DFT results

Task: estimate the DFT-r2SCAN result for non-polar orthorhombic (Pbcn) HfO2 with Ta on 6.25% of the cation sites and N on 3.12% of the anion sites (stress-free, one quasi-random Hf30Ta2O62N2 cell) (remark: not checked against measurements).
Answer: shortest edge of the pseudocubic cell 4.898 Å, middle edge of the pseudocubic cell 5.212 Å and longest edge of the pseudocubic cell 5.739 Å